Computed values

[r2SCAN meta-GGA] SrPd2Al5 (Immm): compression modulus = 84 GPa
[r2SCAN meta-GGA] Y2CH2 (P-3m1) (remark: only rough, in a semimetal): Ep,mid/Ep,max of the three principal plasma energies = 0.82